orthorhombic Mn4GaAl3 [Pmmm], AFM, alternating (100) planes; r2SCAN; density of states within about 0.4 eV of the Fermi level 0.426 states/eV per atom; largest spin moment on one atom 3.314 μB; energy relative to the ferromagnetic start -54.27 meV per Mn atom
cubic PuTl3 [Pm-3m], ε_biax = +3% in the (111) plane; LDA; density of states within about 0.4 eV of the Fermi level 1.833 states/eV per atom; largest spin moment on one atom 5.284 μB; energy relative to the unstrained cell 16.21 meV/atom; mean in-plane stress, positive in tension 3.219 GPa
tetragonal Sr3Ga2Se6 [I4/mmm]; PBEsol; density of states within about 0.4 eV of the Fermi level 0.224 states/eV per atom
tetragonal Cr2AgCu [P4/mmm]; PBEsol; density of states within about 0.4 eV of the Fermi level 0.753 states/eV per atom; largest spin moment on one atom 2.563 μB
tetragonal HfNbF6 [P4/mmm], P4/mmm ordering, 67% unlike pairs; OFR2; density of states within about 0.4 eV of the Fermi level 0.683 states/eV per atom; energy relative to the Fm-3m order -2.935 meV/atom
SnHg5S3Te3 [Cm]; LDA; density of states within about 0.4 eV of the Fermi level 0.281 states/eV per atom
trigonal Sn3As2Se6 [P-31m], cell parameters taken from Sn3Sb2Se6; SOGGA; density of states within about 0.4 eV of the Fermi level 0.182 states/eV per atom
monoclinic Ti2Ni2SiGe [P2_1/m], pressure: 12 GPa; PBEsol (remark: doubtful: the average over energy may be far from the value at the Fermi level itself, and can even change the other way); density of states within about 0.4 eV of the Fermi level 0.482 states/eV per atom
tetragonal Ca2NiO4 [I4/mmm], AFM, alternating (110) planes; r2SCAN; density of states within about 0.4 eV of the Fermi level 0.741 states/eV per atom; largest spin moment on one atom 0.000 μB; energy relative to the ferromagnetic start 17.14 meV per Ni atom
hexagonal Ga2AlN2As [P6_3mc]; HSE06; density of states within about 0.4 eV of the Fermi level 0.126 states/eV per atom
trigonal Ga5Sb3N7As [P3m1], cell parameters taken from Ga5Al3N7As; r2SCAN+rVV10; density of states within about 0.4 eV of the Fermi level 0.148 states/eV per atom
trigonal W3VS6Se2 [P3m1]; optB88-vdW; density of states within about 0.4 eV of the Fermi level 0.150 states/eV per atom; spin polarisation near the Fermi level -24.16 %; largest spin moment on one atom 0.808 μB
monoclinic LiP2VS6 [P2/c]; BEEF-vdW (remark: not the ground state); density of states within about 0.4 eV of the Fermi level 0.213 states/eV per atom; spin polarisation near the Fermi level 78.99 %; largest spin moment on one atom 1.810 μB
trigonal Ni8AuCoSn2 [P3m1]; PBEsol; density of states within about 0.4 eV of the Fermi level 1.169 states/eV per atom; spin polarisation near the Fermi level -28.78 %; largest spin moment on one atom 1.614 μB
tetragonal Fe2NiB [I-4], [100] axis strained uniaxially by +1.5%; r2SCAN; density of states within about 0.4 eV of the Fermi level 0.642 states/eV per atom; spin polarisation near the Fermi level -50.53 %; largest spin moment on one atom 2.775 μB; energy relative to the unstrained cell 1.286 meV/atom; uniaxial stress, positive in tension 2.809 GPa
monoclinic MnSnSe4 [P2/m], moments alternating up-down-up-down; rVV10; density of states within about 0.4 eV of the Fermi level 0.407 states/eV per atom; largest spin moment on one atom 2.817 μB
tetragonal HfVO4 [P-42_1m]; PBEsol; density of states within about 0.4 eV of the Fermi level 0.352 states/eV per atom; spin polarisation near the Fermi level 96.67 %; largest spin moment on one atom 0.984 μB
L12 LaPd3; PBEsol; density of states within about 0.4 eV of the Fermi level 0.316 states/eV per atom
Mn6C2O [P42/mnm]; HSE12; density of states within about 0.4 eV of the Fermi level 0.316 states/eV per atom; spin polarisation near the Fermi level -7.45 %; largest spin moment on one atom 3.551 μB
tetragonal CaCrCoC2 [I-4m2], 120° spin spiral; PBEsol; density of states within about 0.4 eV of the Fermi level 0.702 states/eV per atom; energy relative to the parallel start 1.873 meV per Cr atom
orthorhombic CoNiSi4 [Pmmn], ε_biax = +3% in the (100) plane; WC; density of states within about 0.4 eV of the Fermi level 0.220 states/eV per atom; mean in-plane stress, positive in tension 8.286 GPa
Nb2NiAl3 [P63/mmc], -1.2% biaxial strain in the (10-10) plane; AM05; density of states within about 0.4 eV of the Fermi level 0.481 states/eV per atom
monoclinic Pb5Si4C3 [Pm]; r2SCAN; density of states within about 0.4 eV of the Fermi level 0.250 states/eV per atom
trigonal PtTiNb2S8 [P3m1], pressure: 3 GPa; SG4; density of states within about 0.4 eV of the Fermi level 0.381 states/eV per atom
tetragonal Y4IrTe3 [I4/mmm]; optB88-vdW; density of states within about 0.4 eV of the Fermi level 0.742 states/eV per atom
orthorhombic TaV3Au8 [Immm]; PBEsol (remark: doubtful); density of states within about 0.4 eV of the Fermi level 0.634 states/eV per atom; spin polarisation near the Fermi level 6.81 %; largest spin moment on one atom 1.514 μB
trigonal NiPb4 [P3_121], cell parameters taken from NiSn4; r2SCAN; density of states within about 0.4 eV of the Fermi level 0.425 states/eV per atom
monoclinic TaSn2PtS8 [P2/m], ε_biax = +1% in the (001) plane; SCAN+rVV10 (remark: doubtful: the average over energy may be far from the value at the Fermi level itself, and can even change the other way); density of states within about 0.4 eV of the Fermi level 0.233 states/eV per atom
monoclinic Cd6S2SeTe3 [C2/m]; TM; density of states within about 0.4 eV of the Fermi level 0.245 states/eV per atom
Sc3In3SnSe8 [R-3m]; PBEsol; density of states within about 0.4 eV of the Fermi level 0.216 states/eV per atom; shear modulus (Hill average) 22.93 GPa; Young's modulus (Hill average) 57.61 GPa; elastic constant C11 82.86 GPa; elastic constant C12 24.76 GPa; elastic constant C13 26.67 GPa
Ga7N3As4 [R3m], at 4 GPa; LDA; density of states within about 0.4 eV of the Fermi level 0.074 states/eV per atom
TiZrN2 [C2/m], -0.8% uniaxial strain along [010]; PBEsol; density of states within about 0.4 eV of the Fermi level 0.382 states/eV per atom; energy relative to the unstrained cell 0.852 meV/atom; uniaxial stress, positive in tension -3.136 GPa